Simulation summary

* N6 Ta5 [P63/mcm, No. 193], diffusion of interstitial Si: r2SCAN QTAIM charge of Si in the ground-state configuration 3.04 e, local magnetic moment on Si in the most stable configuration 0 μ_B, relaxation volume Ω_rel of the lowest-energy state 2.5 Å^3, shortest Si–N interatomic distance in the most stable configuration 1.92 Å